{"compound": "W5Si6(001) surface", "space_group": "I4/mmm", "method": "DFT-r2SCAN", "surface energy per unit area [J m⁻²]": 2.43}
{"compound": "CaNi5Pt42", "space_group": "P-6m2", "system": "(0001) surface", "method": "DFT-r2SCAN", "surface energy per unit area [J m⁻²]": 1.25}
{"compound": "RhIn2Sn(001) surface", "space_group": "P42/mnm", "method": "r2SCAN+rVV10", "remark": "perhaps lowered by a distortion", "surface energy per unit area [J m⁻²]": 0.74}
{"compound": "CuFe3(PO4)4(010) surface", "space_group": "Pm", "method": "r2SCAN+U+rVV10", "surface energy per unit area [J m⁻²]": 0.62}
{"compound": "TlBa2TaO6(01-12) surface", "space_group": "R-3", "method": "DFT-r2SCAN", "surface energy per unit area [J m⁻²]": 1.06}
{"compound": "Fe5ZnB2(105) surface", "space_group": "I4/mcm", "method": "DFT-r2SCAN", "surface energy per unit area [J m⁻²]": 2.26}
{"compound": "Ge23RuN32(111) surface", "space_group": "P-43m", "method": "DFT-r2SCAN", "remark": "may be polar", "surface energy per unit area [J m⁻²]": 2.14}
{"compound": "Sr2NiO4(010) surface", "space_group": "Pnma", "method": "DFT-r2SCAN", "remark": "perhaps lowered by a distortion", "surface energy per unit area [J m⁻²]": 0.69}
{"compound": "Sr2MgTeO6", "space_group": "I4/m", "system": "(101) surface", "method": "DFT-r2SCAN", "surface energy per unit area [J m⁻²]": 1.37}
{"compound": "Pb2PtSe2(010) surface", "space_group": "P1", "method": "DFT-r2SCAN", "surface energy per unit area [J m⁻²]": 0.10}
{"compound": "AlTi2TaN4(20-21) surface", "space_group": "P63/mmc", "method": "DFT-PBEsol", "surface energy per unit area [J m⁻²]": 2.17}
{"compound": "Fe2GaB2(110) surface", "space_group": "I41/amd", "method": "DFT-r2SCAN", "surface energy per unit area [J m⁻²]": 1.81}